{"formula": "K2MgZrSe3S", "sg": "Pm", "xc": "DFT-LDA", "remark": "doubtful: it includes the strain energy of another functional's geometry", "K2MgZrS4–K2MgZrSe4 mixing energy (P2/m endmembers as reference) [meV/atom]": 0.823}